* elementary step Rh(MeNC(Me)NMe)(CO)2* → Rh(CH3NC(CH3)NCH2)(CO)2* + H* on an Si-precovered (10.2 nm⁻²) Rh(111) slab, 1.57 nm² cell, Me-amd: N,N'-dimethylacetamidinate: r²SCAN+rVV10//rev-vdW-DF2 (remark: the same calculation in rev-vdW-DF2 missed its lab check on clean surfaces' barriers; the slab's lower magnetic state isn't used; it binds differently on the clean surface) E_TS(covered) − E_TS(clean), both relative to the gas phase 0.82 eV